Computed values

rhombohedral perovskite AlLaO3, point defect Ti_Al, total magnetization (μB): 0 for q = +1, 1 for q = 0; HISS (remark: such values missed their lab check); vertical emission energy if radiative (electron capture at charge +1): 0.75 eV; vertical photoionization energy (electron release from charge 0): 3.03 eV; vertical emission energy if radiative (hole capture at charge 0): 3.13 eV; vertical photoionization energy (hole release from charge +1): 5.41 eV
polar orthorhombic HfO2 (space group 29) with cation-site Y at 6.25% and compensating O vacancies on 1.56% of the O sublattice, biaxially strained (+1%) (111) film, single Hf30Y2O63 SQS, coherent polarization reversal by exchange of the polar and nonpolar spacer layers; PBEsol (remark: not checked against measurements; another path to the same state is lower); switching barrier: 84.5 meV per formula unit
tetragonal Nb4N3 (I4/mmm), vanadium diffusion via vacancies, replacing niobium, with a niobium-site vacancy as its partner; PBEsol on r²SCAN geometries (remark: the same calculation in r2SCAN missed its lab check); activation energy of diffusion at a fixed vacancy concentration: 3.19 eV
bare (10-10) facet of hexagonal wurtzite ZnO, surface Zn atom (bonded to 2 O, and to 2 F of the adsorbate; 0.2 Å above the adsorbate-free surface's top heavy atom) beside intact adsorbed MoF6, θ = 0.75 nm⁻²; HSE06 ΔSCF on r²SCAN+rVV10 geometries (remark: its lab check passed, but had no case like this; at best metastable, as a reacted form is lower; a bond of the surface opens); core-level Zn 2p3/2 binding-energy shift (relative to the substrate's own line): 1.10 eV
ZB GaAs, V_As–Si_As complex, charge -1, spin 1/2, about C1 symmetry, nucleus: As with 4 Ga at 2.45 to 2.49 Å, 2.49 Å from the atom with the most spin; HSE06 (remark: this charge is never the stable one); quadrupole coupling eQVzz/h of ⁷⁵As: 23.3 MHz; field-gradient asymmetry η: 0.62; net spin on the atom (in its Voronoi cell): 0.059 electrons; net s spin on the atom (in its PAW sphere): 0.006 electrons; net p spin on the atom (in its PAW sphere): 0.023 electrons; net d spin on the atom (in its PAW sphere): 0.002 electrons
cubic Co (Fm-3m), point defect P_i, ferromagnetic, PH3 and H2 partial pressures of 1 bar each, assuming no compound formation; RPBE (remark: not checked against measurements); log10 of the solubility in P atoms per host atom (100 °C): -18.2; log10 of the solubility in P atoms per host atom (400 °C): -9.5; log10 of the solubility in P atoms per host atom (800 °C): -5.3
clean AlN(10-10), F atom (bonded to C; F-C 1.30 Å; one of 2 alike) of intact adsorbed hexafluorobutadiene, θ = 1.08 nm⁻²; HSE06 ΔSCF on r²SCAN+rVV10 geometries (remark: its lab check passed, but had no case like this; at best metastable, as a reacted form is lower); core-level F 1s binding energy (from the vacuum level of the adsorbate-free surface, calibrated to one measured line): 693.55 eV
CH3CH2I on Ru(0001) with 9.8 preadsorbed CO per nm², supercell area of 1.02 nm²; rev-vdW-DF2; net Bader charge on the adsorbate: 0.45 e; work function change on adsorption: -1.07 eV; highest harmonic wavenumber of the adsorbate: 3096 cm-1
amorphous In-Zn oxide (In:Zn = 2:1), O atom (bonded to 2 In and 2 Zn at 1.88 to 2.24 Å), defect-free, quenched sample 7; r²SCAN with semicore states (remark: such values missed their lab check; a learned potential made the glass); quadrupole coupling C_Q of ¹⁷O: -1.26 MHz
aqueous-phase hydrolysis of the Ge-Si linkage by water in the Ge(OH)F2-SiH3 cluster representing SiGe, in neat water with 3 additional explicit waters, associative route; r²SCAN-D4/SMD//B3LYP-D4 (remark: this method missed its lab check; the change with temperature is unreliable; ωB97M-V's barriers for Ge and SiGe are far above those from measured etch rates); log10 of the Eyring rate per bond in s⁻¹ (80 °C, in pure water): -12.5; log10 of the Eyring rate per bond in s⁻¹ (160 °C, in pure water): -9.4
hydroxylated monoclinic HfO2(-111), with 2.3 terminal OH and 2.3 bridging OH per nm², C atom (in C3NiO3; bonded to O and Ni; one of 2 alike) of the adsorbed product of the step Ni(CO)4 → Ni(CO)3* + CO, coverage 0.76 per nm²; r²SCAN ΔSCF on r²SCAN+rVV10 geometries (remark: its lab check passed, but had no case like this; the product may have lower forms; less sure, as electrons probably drifted into a level that the hole pulls down); core-level C 1s binding energy (from the vacuum level of the adsorbate-free surface, calibrated to one measured line): 292.37 eV
amorphous InGaZnO4 cooled from the melt at 270 K/ps, nearest metal to an H on metal at an O vacancy holding one H (charge -1; with two electrons trapped on metals); HSE06 ΔSCF on r²SCAN geometries (remark: not checked against measurements; a learned potential made the glass; without the cell's charged background, about 0.2 eV higher per unit of positive charge; most sites may ionize in a larger cell; most sites include a lasting rearrangement of the glass; most sites are probably less stable than at charge +1); core-level Zn 2p binding-energy shift (relative to its element's mean in the defect-free film, mean over 9 sites where that is Zn): 0.22 eV; core-level Zn 2p binding-energy shift (relative to its element's mean in the defect-free film, lowest of 9 sites where that is Zn): -0.03 eV; core-level Zn 2p binding-energy shift (relative to its element's mean in the defect-free film, highest of 9 sites where that is Zn): 0.68 eV
WC (P-6m2), Ir migration by the vacancy mechanism, on C's site, paired with a vacancy of C; PBEsol on r²SCAN geometries (remark: not checked against measurements; the host rearranges differently round the pair and the lone vacancy); solute-vacancy binding energy (positive if they attract): 1.43 eV
silanol-terminated SiO2 (α-cristobalite, (101) face) with 4.9 single ≡Si–OH sites per nm², C atom (in C7H9MgO3; bonded to 2 H and 2 C) of the adsorbed product of the step O-Mg(EtCp)* + O3 → O-Mg(EtCpO3)* (earlier: Mg(EtCp)2 binds at O-H and loses EtCp as EtCpH), θ = 0.61 nm⁻²; r²SCAN+rVV10 (remark: the product may have lower forms); shortest bond length C-H: 1.09 Å; longest bond length C-H: 1.10 Å; bond length C-C: 1.52 Å; height above the adsorbate-free surface's top heavy atom: 1.8 Å
the reaction MoO2Cl* → MoO2* + Cl* on Si-terminated Mo3Si(110) precovered with 8.9 O per nm², 1.35 nm² cell; rev-vdW-DF2 (remark: the layer has a lower arrangement that the search missed; the surface itself rearranges; the layer rearranges into a higher form than its reference, and a lower one may exist); Mo-Cl distance in the transition state (breaking bond): 3.98 Å; magnitude of the transition state's imaginary frequency (rigid slab): 60 cm-1; net Bader charge on the adsorbate in the transition state: -2.13 e; zero-point correction to the forward barrier: -0.01 eV
rutile TiO2 with 1 Ti replaced by La and 1 by P in a supercell of 16 formula units, most favorable arrangement found, P1 symmetry, no external stress; r²SCAN+rVV10 (remark: not checked against measurements; the rutile cell is partly reconstructed; the rutile cell can't hold a distortion that may lower it); largest displacement of O from its ideal site: 0.73 Å
initially bare Ir(100), after adsorbing 0.9 N per nm², reaction 1/2 N2(g) → N(surface), 1.18 nm² cell; r²SCAN+rVV10 (remark: this method missed its lab check); mean reaction energy (from zero up to this coverage): -0.28 eV
amorphous Ga-Zn oxide (Ga:Zn = 1:2), O atom (bonded to 1 Ga and 3 Zn; to 1 Ga and 2 Zn without the defect; 2.42 Å from the defect) at an O vacancy (charge +2; the missing O was bonded to 2 Ga and 2 Zn; nearest metals Zn at 2.1 Å, Ga at 2.2 Å, Ga at 2.5 Å, Zn at 2.6 Å and Zn at 3.1 Å); r²SCAN (remark: such values missed their lab check; a learned potential made the glass; includes a lasting rearrangement of the glass); quadrupole coupling C_Q of ¹⁷O: -2.63 MHz; field-gradient asymmetry η: 0.76
rock salt MgO, point defect Ni_Mg, charge +1, spin 1/2, about D4h symmetry, nucleus: Ni with 6 O at 1.94 to 2.13 Å, part of the defect and with the most spin; DD-PBE0 on HSE06 geometries (remark: not checked against measurements); quadrupole coupling eQVzz/h of ⁶¹Ni: -43.0 MHz
formation of 2 SiH3* from Si2H6* on Mo(110) at a precoverage of 1.7 (CH3)3CN nm⁻², supercell area of 1.75 nm²; RPBE//rev-vdW-DF2 (remark: not checked against measurements; an adsorbed state may be short-lived; only a state on top of the layer, and a chemisorbed one may have been missed; it may split as it lands); reaction energy (each species adsorbed separately): -3.59 eV
reaction Ni(tmeda)Cl2* + AlI3* → Ni(tmeda)Cl* + AlClI3* on Al-terminated NiAl(100), tmeda: tetramethylethylenediamine; RPBE//rev-vdW-DF2 (remark: the barrier may be far too high, as the path may not begin at the reactant's lowest pose; only an estimate, as no saddle converged; further bonds break past the saddle); activation barrier from the separately adsorbed reactants: 0.07 eV
diamond cubic Si (Fd-3m), Pt on Si's site next to Se on Si's site, charge +1, spin 1/2, about C1 symmetry, nucleus: Se with 3 Si at 2.43 Å and 1 Pt at 2.52 Å, part of the defect, 2.52 Å from the atom with the most spin; PBEsol on HSE06 geometries (remark: sensitive to the k-mesh; rough, as it's sensitive to the k-mesh; the isotropic part lacks core polarization; in a test radical the isotropic part was over 25% off the all-electron value); isotropic ⁷⁷Se hyperfine coupling a: 379 MHz; axial ⁷⁷Se hyperfine coupling b (A∥ = a + 2b): 3.38 MHz
InAl3P4 (P-43m), Ru on In's site, an ordered alloy; DD-RSH-CAM; emission width at 300 K (electron capture at charge +1): 0.29 eV
cubic SrTiO3 (Pm-3m) with a 1.23% Cl fraction on the O sublattice (6.2×10²⁰ cm⁻³), neutral dopants in a periodic supercell, undoped r2SCAN lattice parameters, without SOC; LAK on r²SCAN geometries (remark: not checked against measurements; forms that distort the whole host were lower); band velocity relative to the undoped band's (corrected for the array's band folding, at the Fermi surface): 0.99; spectral weight kept by the unfolded band (at the Fermi surface): 96 %; share of the band on Cl (at the Fermi surface): 0.1 %; share of the band on the replaced atom before doping (at the Fermi surface): 0.0 %
initially bare Ag(100), after adsorbing 9.0 O per nm², reaction H2O(g) → O(surface) + H2(g), 1.33 nm² cell; RPBE//r²SCAN+rVV10 (remark: r2SCAN+rVV10 missed its lab check; a rebuilt layer, which a real surface needn't reach); mean reaction energy (from zero up to this coverage): 2.18 eV
hexagonal GaN, Mn_Ga–As_N complex, charge 0, spin 2, about C3v symmetry, nucleus: Mn with 3 N at 1.99 to 2.00 Å and 1 As at 2.31 Å, part of the defect and with the most spin; PBEsol on HSE06 geometries; net spin on the atom (in its Voronoi cell): 3.576 electrons
aqueous species Au(C2H4NO2)2⁺, square planar, singlet, ligand bound by 2 amine N and 2 carboxyl O; ligand, in any protonation state: glycinate; ωB97M-V/SMD//B3LYP-D4 with no outer waters; Wiberg bond order from Au to the ligand's carboxyl O: 0.41; Wiberg bond order from Au to the ligand's amine N: 0.42
polar orthorhombic Hf0.5Zr0.5O2 (space group 29) with a cation-site Ti fraction of 12.5%, (001) film, 0% biaxial strain, Hf14Zr14Ti4O64 SQS cell, homogeneous polarization switching via the tetragonal phase; HSE06 on r²SCAN+rVV10 geometries (remark: the tetragonal structure is distorted); calculated band gap (at the transition state): 4.75 eV
gas-phase dissociative ionization e⁻ + Nb(O)HEt2 → Nb(O)HEt + C2H5⁺ + 2 e⁻; CCSD(T)//ωB97X-D3(BJ) (remark: not checked against measurements; some of this molecule's thresholds have a large triples correction); thermochemical threshold energy at 0 K: 10.99 eV
H diffusion along the coincidence interface of Ir(111) with O-terminated α-quartz SiO2(0001), matched at 13:4 surface cells, rotated by 13.9°, SiO2 strained by -0.4% and -0.4%; r²SCAN (remark: this method missed its lab check; an idealized interface); energy of the substitutional H above the most stable state of H there: 1.20 eV; energy of the interstitial H above the most stable state of H there: 0.00 eV
clean Ta(110) surface after uptake of 4.3 Cl atoms/nm², reaction Cl(g) → Cl(surface), 0.92 nm² supercell; rev-vdW-DF2//r²SCAN+rVV10 (remark: r2SCAN+rVV10 missed its lab check); mean reaction energy (from zero up to this coverage): -4.77 eV
O interstitial near the interfaces of HfO2 on SiO2 on Si(001), 2.7 Å into the amorphous SiO2 from interface 2, the first interface of SiO2 with HfO2, bonded to 2 Si at charge -1, bonded to 2 Si at charge -2; r²SCAN (remark: one site in one model; its rebonding leaves an atom further out short of a bond; not converged with the cell's size; the same calculation in HSE06 missed its lab check); transition level above valence band of Si (-1/-2): 0.67 eV